Computed values

crystal & symmetry & system & theory & result \\
\hline
OsRhS₅Y & P1̄ & - & r²SCAN+rVV10 & enthalpy of formation -1.06 eV atom⁻¹ \\
CMn₂ & Pnnm & (011) surface plane & DFT-PBEsol & γ_surf 2.15 J/m² \\
Ag₂Ir₂O₅ & C2/m & - & DFT (r2SCAN) & calculated bandgap energy 0.10 eV \\
B₃BaC₂N & C2 & - & diffusion Monte Carlo on cohesion (with LDA's fixed nodes, against r²SCAN) & ΔE_coh (DMC − DFT) -0.08 eV atom⁻¹ \\
AsF₈Sc & C2/m & - & r²SCAN+rVV10 & net magnetization 0.00 μ_B/atom \\
AgCoF₅ & C2/c & - & r²SCAN+U+rVV10 & maximum local magnetic moment 3.05 μ_B; magnetic polarization J 0.00 T; energy gain of the FM state over the most stable alternative spin configuration -26 meV per magnetic atom \\
O₃SnTl & R3̄ & - & r²SCAN+rVV10 & volume per atom 14.7 Å^3/atom \\
Fe₁₂H₂K₄O₂₁ & C2/m & - & r²SCAN+U & net magnetization 0.00 μ_B/atom \\
CoSi₂Sm & Cmcm & (111) surface plane, no spin & DFT (r2SCAN) & γ_surf 1.57 J/m² \\
Ag₃Bi₃GaSc & Pm & - & r²SCAN+rVV10 & enthalpy of formation -0.16 eV atom⁻¹ \\
CuO₁₀Zn₉ & P1 & - & r²SCAN+U+rVV10 & magnetic polarization J 0.00 T; energy gain of the FM state over the most stable alternative spin configuration -0.6 meV per magnetic atom \\
rutile nickel difluoride & P4₂/mnm & - & r²SCAN+U & net magnetization 0.00 μ_B/atom \\